First-principles data

perovskite SrHfS3 [Pnma], interstitial S by HSE06 (remark: further charges may be stable) -> (+4/+2) defect level above the top of the valence band 0.28 eV, (+4/+2) defect level below the bottom of the conduction band 2.04 eV, (+2/0) defect level above the top of the valence band 0.68 eV, (+2/0) defect level below the bottom of the conduction band 1.64 eV, (0/-2) defect level above the top of the valence band 2.21 eV, (0/-2) defect level below the bottom of the conduction band 0.11 eV
La5Ir2O12 (1 0 0) [C2/m], terminated by 2 La, with 4 O beneath, from the bulk band edges by HSE06 -> ionisation energy 2.72 eV